Calculated properties

AlNbO₄ [P2₁] was studied in DFT-PBEsol, where its mean distance between the aluminum site and the 7 closest atoms equals 2.062 angstrom.
cubic perovskite AlLaO₃ was studied in LAK (remark: doubtful: it includes the strain energy of another functional's geometry), where its formation energy from the elements equals -3.66 eV/atom. As measured, AlLaO3 (perovskite, R-3c) has a formation enthalpy of -1801.6 kJ/mol (298 K).
NbP [P-6m2] was studied in revPBE, where its formation energy from the elements equals -1.01 eV/atom.
Within DFT-PBEsol, O3-NaO₂V (+3% biaxial strain in the (001) plane) (remark: not the ground state; without LO-TO splitting) is found to have a top zone-centre optical mode of 517 cm-1.
Within revPBE, MoP₃TaW [P3m1] (+1.5% uniaxial strain along [0001]) is found to have a calculated electronic band gap of 0.00 eV.
Within PBE+U, Ni2SbVO6 [R3] is found to have a net magnetization of 0.20 μ_B/atom.
InGa2AlS6 [R3] was studied in HSE06@PBE, where its calculated electronic band gap equals 1.53 eV.
Within DFT-PBEsol, CoFeNi [P3m1] (+3% uniaxial strain along [0001], other dimensions held) is found to have a DOS near EF (about ±0.2 eV) of 1.208 states/eV per atom, an average electron speed at the Fermi level of 2.541 10⁵ m/s, a degree of spin polarisation around EF of -64.86 %, a largest atomic spin magnetic moment of 2.413 μ_B, a strain energy of 10.56 meV atom⁻¹ and a stress along the uniaxial loading direction (positive for tension) of 10.86 GPa.
Within DFT-r2SCAN, NiO₅Sn₂ [Cmcm] is found to have a largest atomic spin magnetic moment of 1.690 μ_B.
Within DFT-PBEsol, CoGe₂Pd [P2₁] (-2% biaxial strain in the (001) plane) is found to have a longest Pd–X distance (X = first-shell neighbor) of 3.014 angstrom and a perpendicular strain ε⊥ along the (001) normal of 4.174 %.
BiNaS₂ [I4₁/amd] (+1% biaxial strain in the (001) plane) was studied in DFT-PBEsol, where its orientationally averaged effective hole mass (harmonic average) equals 0.149 m_0, its strain energy equals 2.249 meV atom⁻¹ and its average of the two in-plane principal stresses (tension taken as positive) equals 1.532 GPa.
Within DFT-PBEsol, HfO₄W [P4/mmm] is found to have a volume of 10.1 Å³/atom.
Within DFT-r2SCAN, La₂O₂Se [P-3m1] (+1% biaxial strain in the (10-10) plane) (remark: doubtful) is found to have an electron effective mass of 0.91 m_0.
Within DFT-r2SCAN, CsO₆Te₂ [Fd-3m] is found to have a formation energy from the elements of -1.28 eV/atom.
Within WC, CrNi2B3 [Amm2] (remark: doubtful: it includes the strain energy of another functional's geometry) is found to have a formation energy from the elements of -0.37 eV/atom.
Within rev-vdW-DF2, WCrP2I2 [P-6m2] is found to have a volumetric mass density of 7.638 g cm⁻³, a mean NN distance of 2.565 angstrom, a length of lattice vector a of 3.353 angstrom, a lattice parameter c of 12.31 angstrom and a mean distance between the chromium site and the 6 closest atoms of 2.306 angstrom.